{"formula": "intermetallic Ta5Ru4Rh", "sg": "P4/mmm", "xc": "r²SCAN", "remark": "metallic, and in good metals electrons carry most of the heat", "bulk modulus divided by modulus of rigidity": 3.02, "longitudinal sound velocity v_L [km s⁻¹]": 5.01, "v_t [km s⁻¹]": 2.40, "v_m [km s⁻¹]": 2.70, "Debye temp. [K]": 321, "minimum lattice thermal conductivity κ_min [W m-1 K-1]": 0.87}
{"formula": "CsCl-type PuRu", "sg": "Pm-3m", "xc": "r²SCAN", "remark": "metallic, and in good metals electrons carry most of the heat", "bulk modulus divided by modulus of rigidity": 5.86, "longitudinal sound velocity v_L [km s⁻¹]": 3.25, "v_t [km s⁻¹]": 1.21, "v_m [km s⁻¹]": 1.38, "Debye temp. [K]": 152, "minimum lattice thermal conductivity κ_min [W m-1 K-1]": 0.43}
{"formula": "yttrium scandium sulfide (Y2ScS3)", "sg": "P-3m1", "xc": "r²SCAN", "remark": "metallic, and in good metals electrons carry most of the heat", "bulk modulus divided by modulus of rigidity": 1.98, "longitudinal sound velocity v_L [km s⁻¹]": 6.19, "v_t [km s⁻¹]": 3.40, "v_m [km s⁻¹]": 3.79, "Debye temp. [K]": 416, "minimum lattice thermal conductivity κ_min [W m-1 K-1]": 0.98}
{"formula": "intermetallic ScHf2Fe", "sg": "Cmcm", "xc": "r²SCAN", "remark": "metallic, and in good metals electrons carry most of the heat", "bulk modulus divided by modulus of rigidity": 3.02, "longitudinal sound velocity v_L [km s⁻¹]": 3.76, "v_t [km s⁻¹]": 1.80, "v_m [km s⁻¹]": 2.03, "Debye temp. [K]": 223, "minimum lattice thermal conductivity κ_min [W m-1 K-1]": 0.56}